Calculated properties

Experimentally, unstrained AlN (P63mc) has an electronic permittivity of 4.6. Experimentally, unstrained AlN (wurtzite, P63mc) has a refractive index of 2.2 (300 K).
Q: What does PBEsol give for wurtzite aluminium nitride (uniaxial strain ε = +2% along [0001])?
A: The lowest q = 0 optical phonon frequency ν_opt (minus sign if imaginary) is 229.7 cm-1, the ε∞ (isotropic average) is 4.616, the long-wavelength index of refraction (isotropic average) is 2.148 and the signed birefringence (nε − nω) is 0.062.

Q: What does PBEsol give for CuAu-ordered Ga2PAs [P-4m2, #115]?
A: The lowest q = 0 optical phonon frequency ν_opt (minus sign if imaginary) is 87.16 cm-1.

Task: estimate the PBEsol result for HfNiGe [F-43m] (+1% biaxial strain in the (001) plane).
Answer: lowest q = 0 optical phonon frequency ν_opt (minus sign if imaginary) 191.3 cm-1

As measured, ZrO2 (tetragonal, P42/nmc) has a refractive index of 2.05 (film, visible region, approximate). As measured, unstrained ZrO2 (phase not stated) has a size of the birefringence of 0.07. As measured, unstrained ZrO2 (tetragonal, P42/nmc) has an electronic permittivity of 4.9 (average over directions).
Task: estimate the PBE result for ZrO2 [P42/nmc] (-2% biaxial strain in the (001) plane).
Answer: lowest q = 0 optical phonon frequency ν_opt (minus sign if imaginary) 111.0 cm-1, ε∞ (isotropic average) 5.458, long-wavelength index of refraction (isotropic average) 2.336 and signed birefringence (nε − nω) -0.110

Task: estimate the MACE-MPA-0 (machine-learned potential) result for HfNb2O6 [P-3m1].
Answer: lowest q = 0 optical phonon frequency ν_opt (minus sign if imaginary) 78.60 cm-1

Task: estimate the PBE result for tetragonal NbN (niobium(III) nitride) [I41md, #109] (biaxially strained by -2.25% in the (001) plane, cell otherwise fixed).
Answer: lowest q = 0 optical phonon frequency ν_opt (minus sign if imaginary) 225.7 cm-1

Task: estimate the PET-OMat-S (machine-learned potential) result for rhombohedral GaBP2 [R3m, #160].
Answer: lowest q = 0 optical phonon frequency ν_opt (minus sign if imaginary) 126.5 cm-1

Q: What does PBEsol give for Ga3AlAs4 [P-4m2]?
A: The lowest q = 0 optical phonon frequency ν_opt (minus sign if imaginary) is 64.51 cm-1.